Computed values

orthorhombic TiZnCsOF5 in Imma, temperature: 600, doping: 21 by r2SCAN → Nv*K* at 600 K for an electron density of 10²¹ cm⁻³ 2.9, n-type PF_best/PF_worst at 600 K and the optimal doping for the best axis 511.3, p-type Fermi surface complexity factor Nv*K* (10²¹ cm⁻³, 600 K) 2.2, p-type PF_best/PF_worst at 600 K and the optimal doping for the best axis 32.0